{"formula": "PtSbAs", "sg": "#29", "case": "(100)-oriented surface", "xc": "r2SCAN", "surface formation energy [J m⁻²]": 1.0}
{"formula": "Sc2AsTe", "sg": "#194", "xc": "r2SCAN", "enthalpy of formation [eV atom⁻¹]": -1.5}
{"formula": "Zr6RuOs2", "sg": "#140", "xc": "Meep, on r2SCAN", "extinction ratio of the wire grid at 365 nm [dB]": 36.1, "WGP transmission T (λ = 365 nm) [%]": 65}
{"formula": "SrCaO2", "sg": "P4/mmm", "xc": "HSE06", "theoretical smallest direct band-gap energy E_g,dir [eV]": 4.94}
{"formula": "Ca2Ta2O6F", "sg": "#227", "xc": "r2SCAN+rVV10", "crystal density [g/cm^3]": 6.77, "energy above the lowest-energy combination of other phases [meV atom⁻¹]": 74, "crystal binding energy relative to isolated atoms [eV atom⁻¹]": 6.91, "density of states at the Fermi level [per eV per atom]": 0.12}
{"formula": "Mg3VS4", "sg": "#194", "xc": "r2SCAN+rVV10", "enthalpy of formation [eV atom⁻¹]": -1.6}
{"formula": "TiVO4", "sg": "#65", "case": "double counting: following, bands: r2scan, kelvin: 600, wavelength: 5000", "xc": "r2SCAN+DMFT at 600 K with no U on the anions", "paramagnetic gap from the DMFT optics calculation [eV]": 0.0, "DMFT reflectance at 5000 nm [%]": 85, "α_DMFT(λ = 5000 nm) [per μm]": 19.6, "optical spectral weight ratio SW_DMFT/SW_band (0.5 eV cutoff) [%]": 54, "DMFT solar absorptance of a flat metal surface [%]": 77, "DMFT luminous transmittance of a 10 nm thick metallic film [%]": 76}
{"formula": "KMn4O8", "sg": "Cm", "case": "element: K", "xc": "r2SCAN, harmonic", "r2SCAN wavenumber of the lowest Γ-point optical phonon (negative when imaginary) [cm^-1]": 87, "ω_max(Γ) (r2SCAN, no LO-TO splitting) [cm^-1]": 773, "DFT (r2SCAN) frequency of the lowest-lying period-doubling lattice mode (imaginary taken as negative) [cm^-1]": 43, "r2SCAN most negative phonon frequency (0 if no imaginary modes) [cm^-1]": 0, "highest r2SCAN phonon frequency [cm^-1]": 783, "average phonon frequency ⟨ω⟩ calculated with r2SCAN [cm^-1]": 399}
{"formula": "aluminum orthoborate (AlBO3)", "sg": "#9", "xc": "r2SCAN", "magnetic moment [μB per atom]": 0.0}
{"formula": "actinium sulfide (Ac2S3)", "sg": "#167", "xc": "r2SCAN", "V/N [Å3/atom]": 33}
{"formula": "Cu3Zn2Ga", "sg": "P-3m1", "xc": "r2SCAN", "V/N [Å3/atom]": 13}
{"formula": "CdZrSnS4", "sg": "#74", "case": "(101)-oriented surface", "xc": "r2SCAN+rVV10", "surface formation energy [J m⁻²]": 0.3}
{"formula": "W2Si3As3S4", "sg": "P-3", "xc": "HSE06", "theoretical bandgap energy [eV]": 1.4}
{"formula": "CaCo2O4", "sg": "#10", "case": "(111)-oriented surface, without spin polarization", "xc": "r2SCAN+rVV10", "surface formation energy [J m⁻²]": 1.3}
{"formula": "Ba15O14", "sg": "#69", "xc": "r2SCAN, from the optical spectrum", "intraband plasma frequency [eV]": 1.92}
{"formula": "Y11AlF36", "sg": "#1", "xc": "r2SCAN", "magnetic moment [μB per atom]": 0.0}
{"formula": "CsBaVO4", "sg": "#19", "case": "(010)-oriented surface", "xc": "r2SCAN", "surface formation energy [J m⁻²]": 0.5}
{"formula": "Te3Se", "sg": "#152", "xc": "r2SCAN+rVV10", "enthalpy of formation [eV atom⁻¹]": 0.0}
{"formula": "delafossite copper indium oxide", "sg": "#166", "xc": "r2SCAN", "theoretical bandgap energy [eV]": 0.7}
{"formula": "zirconium silicon selenide (ZrSiSe)", "sg": "#129", "xc": "r2SCAN", "crystal density [g/cm^3]": 5.86, "energy above the lowest-energy combination of other phases [meV atom⁻¹]": -87, "crystal binding energy relative to isolated atoms [eV atom⁻¹]": 5.50, "density of states at the Fermi level [per eV per atom]": 0.09, "measured": "density 5.98 g/cm³ (tetragonal, X-ray density)"}
{"formula": "Ni2MnSeS2", "sg": "#194", "xc": "Meep, on r2SCAN with the gap of HSE06", "extinction ratio of the wire grid at 193 nm [dB]": 35.4, "WGP transmission T (λ = 193 nm) [%]": 26}
{"formula": "As2SeS2", "sg": "P21", "xc": "r2SCAN+rVV10", "magnetic moment [μB per atom]": 0.0}
{"formula": "ScZrN2", "sg": "#129", "xc": "r2SCAN", "magnetic moment [μB per atom]": 0.0}
{"formula": "TaSbO4", "sg": "#15", "xc": "r2SCANh", "remark": "without LO-TO splitting", "maximum zone-center phonon frequency (no LO-TO splitting) [cm^-1]": 795}